DFT results

ZnCdHg4S2Se4 in Cm, +1.5% biaxial strain in the (100) plane; r2SCAN; longest S–X distance (X = first-shell neighbor): 2.610 Å; lattice strain Δd/d_0 of the (100) planes: -1.632 %
cubic Sc4SiTe3 in No. 221; GAM; V/N: 24.4 Å^3/atom
Li3LaAs2 in P-3m1; WC; median optical transition energy: 2.753 eV
Al2Zr2Se3S3 in Pm; r2SCAN; average DOS within approximately ±0.2 eV of the Fermi level: 0.370 states/eV per atom; shear modulus (VRH average): 35.95 GPa; Young's modulus (Voigt–Reuss–Hill average): 86.14 GPa; ν (Hill average): 0.198; speed of sound (longitudinal, polycrystalline): 4.640 km s⁻¹; S-wave velocity of the polycrystalline material: 2.847 km s⁻¹
hexagonal Y2SnC in No. 194; PBEsol; lowest zone-center optical phonon frequency (negative if imaginary): 52.09 cm-1
tetragonal Pb2Cd2S3Se in No. 123; MACE-MPA-0 (machine-learned potential); ΔE_f: -0.46 eV per atom
NaCl-type chromium monocarbide, under biaxial strain of -3% in the (001) plane, other dimensions fixed; r2SCAN (remark: doubtful); electron spin polarization in an energy window around E_F: 66.23 %; elastic strain energy: 34.14 meV atom⁻¹; average in-plane stress (tensile positive): -22.10 GPa
orthorhombic FeRhPtNi in No. 47; LDA; theoretical band-gap energy: 0.00 eV
monoclinic CaSnI4 in No. 12; r2SCAN+rVV10; ΔE_f: -1.45 eV per atom
tetragonal Ti5Au in No. 123; vdW-DF3-opt2; average DOS within approximately ±0.2 eV of the Fermi level: 1.215 states/eV per atom
Ti2AlN in P63/mmc, -0.8% uniaxial strain along [0001]; PET-OMat-S (machine-learned potential); V/N: 13.2 Å^3/atom
monoclinic ZrVSe4 in No. 10; r2SCAN+rVV10; ΔE_f: -1.16 eV per atom